CaS3Y2 (P-3m1, no. 164) by DFT (r2SCAN) -> net magnetic moment μ 0.00 μB/atom
ZrTe3 (zirconium tritelluride) (P21/m, no. 11) by optB86b-vdW -> net magnetic moment μ 0.00 μB/atom
B2Ni3Sc (Imma, no. 74) by DFT (r2SCAN) -> net magnetic moment μ 0.00 μB/atom
BiInTe2 (R-3m, no. 166) by r²SCAN+rVV10 -> net magnetic moment μ 0.00 μB/atom
HgIn2LiMg2 (Pmma, no. 51) by DFT (r2SCAN) -> net magnetic moment μ 0.00 μB/atom
AsCd3Cl3 (P-3m1, no. 164) by r²SCAN+rVV10 -> net magnetic moment μ 0.00 μB/atom
Au2O4Zn (I41/a, no. 88) by DFT (r2SCAN) -> net magnetic moment μ 0.00 μB/atom
CuGeSiTa (P4/nmm, no. 129) by DFT (r2SCAN) -> net magnetic moment μ 0.00 μB/atom
BN2Na3 (Immm, no. 71) by DFT (r2SCAN) -> net magnetic moment μ 0.00 μB/atom
BiPtZr (F-43m, no. 216) by DFT (r2SCAN) -> net magnetic moment μ 0.00 μB/atom
LiScSe2 (P3m1, no. 156) by DFT (r2SCAN) -> net magnetic moment μ 0.00 μB/atom
Cu4F2P4Sr3 (I4/mmm, no. 139) by DFT (r2SCAN) -> net magnetic moment μ 0.00 μB/atom